DFT results

Compound & Symmetry & Case & Functional & Remark & Result \\
\hline
ordered Mg$_{0.5}$Zn$_{0.5}$O & Pmc2$_1$ & Rh atom occupying a Zn lattice site (RhZn), chemically ordered alloy & r2SCAN with HSE06 band edges & such peaks were too low in GaN & PL band maximum ħω_max for radiative capture of a VBM hole in charge state 0 1.02 eV \\
ordered Mg$_{0.75}$Cd$_{0.25}$Te & P$\bar{4}$3m & Ir atom occupying a Mg lattice site (IrMg), chemically ordered alloy & r2SCAN+rVV10 with HSE06 band edges & such peaks were too low in GaN & emission peak energy for radiative electron capture in charge state +1 1.58 eV \\
rutile MgF2 & P42/mnm & Ir on Mg's site & r2SCAN with HSE06 band edges & such peaks were too low in GaN & PL band maximum ħω_max for radiative capture of a VBM hole in charge state 0 3.25 eV \\
Si$_2$CN$_4$ & Aea2 & Be atom occupying a C lattice site (BeC) & r2SCAN with HSE06 band edges & such peaks were too low in GaN & PL band maximum ħω_max for radiative capture of a VBM hole in charge state -2 2.26 eV \\
2H-MoSe$_2$ & P6$_3$/mmc & Ir atom occupying a Mo lattice site (IrMo) & r2SCAN+rVV10 with HSE06 band edges & a lower state may be missing; such peaks were too low in GaN & emission peak energy for radiative electron capture in charge state +1 0.69 eV \\
tetragonal PbTiO$_3$ & P4mm & Ce atom occupying a Ti lattice site (CeTi) & r2SCAN with HSE06 band edges & a charge may not be stable; such peaks were too low in GaN; not checked against measurements & PL band maximum ħω_max for radiative capture of a VBM hole in charge state -1 1.75 eV \\
2H-MoTe$_2$ & - & Sr atom occupying a Mo lattice site (SrMo) & r2SCAN+rVV10 with HSE06 band edges & not converged with the cell's size; such peaks were too low in GaN & emission peak energy for radiative electron capture in charge state 0 0.73 eV \\
trigonal YOF & - & Pt interstitial ($\mathrm{Pt_{i}}$) & r2SCAN with HSE06 band edges & a lower state may be missing; such peaks were too low in GaN & emission peak energy for radiative electron capture in charge state +2 1.66 eV \\
ordered In$_{0.25}$Al$_{0.75}$As & P$\bar{4}$3m & C atom occupying an Al lattice site (CAl), chemically ordered alloy & r2SCAN with HSE06 band edges & such peaks were too low in GaN; this method missed its lab check on levels & PL band maximum ħω_max for radiative capture of a VBM hole in charge state 0 1.09 eV \\
monoclinic As$_2$Se$_3$ & P2$_1$/c & Sc atom occupying an As lattice site (ScAs), occupying 4e with 3 Se neighbours at an average 2.42 Å & r2SCAN+rVV10 with HSE06 band edges & such peaks were too low in GaN & PL band maximum ħω_max for radiative capture of a VBM hole in charge state -1 1.18 eV \\
Al$_7$BN$_8$ & Cm & W interstitial ($\mathrm{W_{i}}$), chemically ordered alloy & r2SCAN with HSE06 band edges & a lower state may be missing; such peaks were too low in GaN & emission peak energy for radiative electron capture in charge state +1 1.94 eV \\
Aurivillius-phase SrBi$_2$Ta$_2$O$_9$ & Cmc2$_1$ & Li atom occupying a Sr lattice site (LiSr) & r2SCAN with HSE06 band edges + a polaron self-interaction correction & a charge may not be stable; such peaks were too low in GaN; this method missed its lab check on levels & emission peak energy for radiative electron capture in charge state 0 1.67 eV \\
ordered In$_{0.75}$Al$_{0.25}$As & P$\bar{4}$3m & Pd interstitial ($\mathrm{Pd_{i}}$), chemically ordered alloy & r2SCAN+rVV10 with HSE06 band edges & a lower state may be missing; such peaks were too low in GaN & emission peak energy for radiative electron capture in charge state +1 0.70 eV \\